DFT results

| formula | functional | shortest bond from adsorbate C to surface Ru [Å] | longest C-C bond length within the adsorbate [Å] | C-H bond length within the adsorbate [Å] |
|---|---|---|---|---|
| CH2C(C)CCCH on Ru(10-15) | rev-vdW-DF2 | 2.02 | 1.47 | 1.10 |